DFT-LDA predicts that GeP2 [Pa-3] has a volume of 17 Å³/atom. r2SCAN meta-GGA predicts that monoclinic SSeSn [Cc, #9] has a volume of 31 Å³/atom.